Simulation summary

clean (110) surface of tungsten, NH3 adsorbed on a full inhibitor layer of butanethiol (bound by BuSH → C4H9S* + ½ H2; 6.1 per nm²), 1.48 nm² cell | r²SCAN+rVV10 (remark: includes a rearrangement of the surface) | d(N_ads–W_surf), shortest: 2.22 Å | d(H_ads–S_surf), shortest: 2.33 Å | q_Bader of the adsorbed molecule: 0.04 e